Calculated properties

According to DFT-PBEsol, Be1 Se1 Te3 Zn3 [Amm2, No. 38] has an a-axis lattice constant of 4.135 Å, a lattice constant b of 8.270 Å, a c-axis length of 11.71 Å, a ρ_calc of 5.534 g/cm^3 and a mean nearest-neighbour distance of 2.444 Å. According to rSCAN, carbon ditelluride (CTe2) [Pbcn, No. 60] (remark: doubtful) has a hole effective mass (harmonic mean over directions) of 0.387 m₀. At the DFT-r2SCAN level, MgHg2Zn3Te6 [P3m1] (-3.6% biaxial strain in the (10-10) plane) shows a hole effective mass (harmonic mean over directions) of 0.233 m₀, a total energy per atom referenced to zero strain of 20.15 meV/atom and an average in-plane stress (σ_xx + σ_yy)/2 (tensile > 0) of -2.809 GPa. According to DFT-HSE06, Ge1 O4 V1 [Cmmm, No. 65] has a max. atomic spin moment m_s of 0.844 μ_B. According to DFT-r2SCAN, SrBrCl [Cmmm] (remark: without LO-TO splitting) has a maximum zone-center phonon frequency (no LO-TO splitting) of 221 cm⁻¹. At the DFT-HSE06 level, Ga2 Ni2 Sr1 [P4/nmm, No. 129] shows a N(E) within ~0.2 eV of E_F of 0.456 states/eV per atom and a relative total energy (I4/mmm phase taken as zero) of 0.86 meV/atom. According to DFT-PBEsol, Ag1 Au2 Sb1 [P4/mmm, No. 123] has a N(E) within ~0.2 eV of E_F of 0.371 states/eV per atom. According to DFT (LDA), O8 Sr2 V3 [C2/m, No. 12] has a magnetic moment per atom of 0.23 Bohr magnetons per atom. According to MACE-MPA-0 (machine-learned potential), Cu2 Pb1 Te4 Zn1 [Aem2, No. 39] (remark: without LO-TO splitting) has a maximum zone-center phonon frequency (no LO-TO splitting) of 170 cm⁻¹. At the SevenNet-l3i5 (machine-learned potential) level, Ni2HfGe2 [I4/mmm] (remark: without LO-TO splitting) shows a maximum zone-center phonon frequency (no LO-TO splitting) of 289 cm⁻¹. According to MACE-MPA-0 (machine-learned potential), K2BaIrO5 [Immm] (remark: without LO-TO splitting) has a maximum zone-center phonon frequency (no LO-TO splitting) of 594 cm⁻¹. At the PET-OMat-S (machine-learned potential) level, Mo3 Ni1 Rh4 [Cmm2, No. 35] shows an average volume per atom of 14.3 Å³ per atom.